[transition-state theory on HSE06-D3(BJ)//r²SCAN+rVV10] anatase TiO₂(101) without adsorbates, etch step *OH + *OH → *O + H2O(g) (H2O forming from OH and a neighbouring OH; once the site has reacted with 2 HF), in-plane supercell area: 1.16 nm2 (remark: not checked against measurements; the initial surface may have a lower form; the products lie above the transition state): log10(k [s⁻¹]) of the activated step at 25 °C = 1.3, log10(k [s⁻¹]) of the activated step at 250 °C = 5.9, log10(k [s⁻¹]) of the activated step at 600 °C = 8.3
[transition-state theory on ωB97M-V//r²SCAN+rVV10] otherwise clean GaN(10-10), reaction CH3* + H* → CH4(g) (recombinative desorption) at two bonded surface atoms (Sc-CH3 and N-H), 1.32 nm² cell (remark: r2SCAN+rVV10 missed its lab check on barriers): common logarithm of the reaction rate constant over the barrier (s⁻¹) at T = 700 °C = 6.1, common logarithm of the reaction rate constant over the barrier (s⁻¹) at T = 900 °C = 7.2, common logarithm of the reaction rate constant over the barrier (s⁻¹) at T = 1100 °C = 7.9
[transition-state theory on HSE06-D3(BJ)//r²SCAN+rVV10] otherwise Cl-covered Si(001)-2×1, reaction PH2C(CH3)3(g) → PHC(CH3)3* + H* (dissociative adsorption) at the two atoms of one dimer (bare Si and bare Si), 2.36 nm² cell (remark: r2SCAN+rVV10 missed its lab check on barriers): log10 k (s⁻¹) for barrier crossing from the adsorbed state, 400 °C = 5.9, log10 k (s⁻¹) for barrier crossing from the adsorbed state, 600 °C = 7.5, log10 k (s⁻¹) for barrier crossing from the adsorbed state, 800 °C = 8.6, log10 k (s⁻¹) for barrier crossing from the adsorbed state, 1000 °C = 9.3
[transition-state theory on r²SCAN+rVV10] hydroxyl-covered α-Al₂O₃(0001) surface bearing 15.3 bridging OH groups nm⁻², reaction O-AlMe(OiPr)* → O-AlMe(OH)* + MeCH=CH2 (alkene elimination; following O-H* + AlMe2(OiPr) → O-AlMe(OiPr)* + CH4; the grafted Al is bonded to one O and one OH of the surface), 1.37 nm² simulation cell (remark: not checked against measurements): common logarithm of the reaction rate constant over the barrier (s⁻¹) at T = 100 °C = -14.5, common logarithm of the reaction rate constant over the barrier (s⁻¹) at T = 200 °C = -8.7, common logarithm of the reaction rate constant over the barrier (s⁻¹) at T = 300 °C = -5.0, common logarithm of the reaction rate constant over the barrier (s⁻¹) at T = 400 °C = -2.3